formula & space group & method & electron effective mass [m₀] \\
\hline
Rb2SnBrI3 & Immm & LDA & 0.10 \\
trigonal Mg$_{2}$HgZn$_{3}$S$_{6}$ & P3m1 & r²SCAN+rVV10 & 0.21 \\